Calculated properties

diffusion of the Al vacancy along the Σ5 (310)[001] symmetric tilt grain boundary in CsCl-type RhAl / RPBE (remark: not checked against measurements) / E_seg relative to the same defect in bulk RhAl (negative = bound): -0.15 eV